Computed values

r2SCAN with HSE06 band edges gives P in an interstitial position in ordered In0.125Al0.875N [Cm, No. 8] (ordered alloy phase, element-referenced phosphorus chemical potential: -1.29 eV) (remark: a lower state may be missing; not checked against measurements) a formation energy with Fermi level at valence band top (charge +2) of 3.81 eV, a formation energy with Fermi level at valence band top (charge +1) of 5.05 eV, a formation energy with Fermi level at valence band top (charge 0) of 7.32 eV, a formation energy with Fermi level at valence band top (charge -1) of 10.62 eV, a formation energy with Fermi level at valence band top (charge -3) of 20.66 eV and a formation energy with Fermi level in mid gap of 7.31 eV.